Calculated properties

According to r2SCAN+rVV10, a freestanding (100)-oriented rutile SnO2 (P42/mnm) film 6 cation layers thick (2×1 cell, with 2 × (O replaced by NH) on each face per 30 Å² cell) (remark: not checked against measurements) has a surface stress along the cell's 6.40 Å edge (positive if tensile) of 2.74 N/m, a surface stress perpendicular to the cell's 6.40 Å edge (positive if tensile) of -0.54 N/m and a magnitude of the shear surface stress along the cell's 6.40 Å edge of 0.00 N/m.